First-principles data

α-TeO2 (space group P41212) / HSE06@PBE / calculated band gap: 4.0 eV; vs lab value: optical gap = 3.5 eV